Computed values

reaction SiH3CH3* → CH3* + SiH3* on Si-terminated IrSi(011) (axes b < a < c) precovered with 4.4 PF3 per nm², 1.57 nm² cell | rev-vdW-DF2 | d(C–Si) at the transition state for the bond being cleaved 2.39 Å | absolute value of the transition-state imaginary frequency, frozen slab 235 cm⁻¹ | net adsorbate charge at the transition state from Bader analysis -0.08 e | ZPE correction to the forward barrier -0.01 eV
transfer of SiH3 from adsorbed cyclo[C(CH2CH3)(SiH3)CHCHCHCH] to the (Co,Si)-terminated (110) face of CoSi2 to leave an adsorbed EtCp ligand | rev-vdW-DF2 (remark: a lower path, on which other bonds change too, may exist; it probably has a faster way to split) | d(C–Si) at the transition state for the bond being cleaved 2.93 Å | absolute value of the transition-state imaginary frequency, frozen slab 379 cm⁻¹ | net adsorbate charge at the transition state from Bader analysis -2.19 e | ZPE correction to the forward barrier -0.12 eV